First-principles data

| Formula | Symmetry | Case | Theory | Remark | Result |
|---|---|---|---|---|---|
| In2GeSTe2 | P3m1 | - | r²SCAN | - | electronic DOS in a window of about ±0.2 eV centered on the Fermi energy 0.271 states/eV per atom; Hill shear modulus 13.59 GPa; E_VRH 35.43 GPa; elastic constant C11 70.26 GPa; elastic constant C12 30.68 GPa; elastic constant C13 24.99 GPa |
| Au3Sn2Sb | C2/c | (001) slab, 9.5 Å film | HSE | doubtful | electronic DOS in a window of about ±0.2 eV centered on the Fermi energy 0.315 states/eV per atom |
| vanadium(II) oxide | P4/nmm | (001) slab, 17.9 Å film | WC | - | electronic DOS in a window of about ±0.2 eV centered on the Fermi energy 0.770 states/eV per atom |
| NbFeGe | Pnma | (010) slab, 5.7 Å film | GGA-PBEsol | - | electronic DOS in a window of about ±0.2 eV centered on the Fermi energy 0.759 states/eV per atom |